Crystal  Symmetry  Functional  Result
Ti2I3Br3  Pm  r2SCAN+U+rVV10  total magnetic moment per atom 0.00 Bohr magnetons per atom
La$_2$Ir$_4$SbAs$_3$  P-4m2  r2SCAN  L* value 73; color coordinate a* 0.00; CIELAB b* (+ yellow, − blue) 4; CIELAB chroma C* 4
Mg(ClO4)2·4H2O  C2/m  HSE06  calculated smallest direct gap 7.64 eV; calculated E$_g$^SOC 7.64 eV
Pu3NaK2O12  R-3m, No. 166  r2SCAN  saturation magnetisation μ_0M_s 0.040 T
Y$_2$W$_2$C$_3$  C2/m  r2SCAN  free-carrier plasma energy without interband screening 3.16 eV; smallest principal Drude plasma energy ħω_p 2.41 eV; lowest plasmon frequency 17.84 eV; localized surface plasmon resonance quality factor −ε$_1$/ε$_2$ at 633 nm 0.12; solar absorptance of an opaque sample 48 %; daylight transmittance of a 10 nm film 37 %
C8H7CuF3N4O4S  Cc  r2SCAN+rVV10  spacing between the uppermost valence band and the next one of like spin 0.06 eV
SrCaZnSbAs  Cmc21  r2SCAN+rVV10  conduction-band effective mass along a 0.15 mₑ; m$_e$* along c 0.77 mₑ; electron effective mass along b 1.1 mₑ
C18H14O4  P-1  HSE06  calculated smallest direct gap 2.82 eV; calculated E$_g$^SOC 2.76 eV
C$_9$H$_6$S$_2$  P-1  r2SCAN+rVV10  bulk modulus 12 GPa
PdPtCu2  P4/mmm  r2SCAN  L* value 83; color coordinate a* 0.00; CIELAB b* (+ yellow, − blue) 4; CIELAB chroma C* 4
Ba2CaBi2  Ibam  r2SCAN+rVV10  dE_g/dP -66.1 meV/GPa; calculated volume deformation potential of the band gap a$_V$ 1.78 eV; calculated volume deformation potential of the minimum direct band gap 1.78 eV; bulk modulus B 26.9 GPa
K2PbSnTe4  I-42m  r2SCAN+rVV10  ΔH$_f$ -0.74 eV atom⁻¹
Cs3SbF6  R3  r2SCAN shifted to the HSE06 gap  refractive index for 589 nm light polarised normal to the c axis 1.59; c-axis refractive index at 589 nm 1.57
La$_2$InBi  Cmcm  r2SCAN+rVV10  minimum In–In interatomic distance 3.01 Å; nearest-neighbour La–Bi distance 3.23 Å
AcPuN$_3$  C2/m  r2SCAN  total magnetic moment per atom 0.00 Bohr magnetons per atom
TlAlO$_2$  R32  HSE06  calculated energy band gap 3.40 eV